Calculated properties

## gas-phase reaction GeCp2 → GeCp + Cp
PBE0-D3(BJ) results
shortest Ge-C bond to the ligand that leaves, measured in the reactant before dissociation: 2.344 Å
longest Ge-C contact to the leaving ligand before dissociation, in the reactant: 2.733 Å
total Wiberg-Mayer bond index to the leaving ligand: 1.06
Q_Bader(L), L = leaving ligand, reactant geometry: -0.45 e
D_e to unrelaxed fragments: 320 kJ mol⁻¹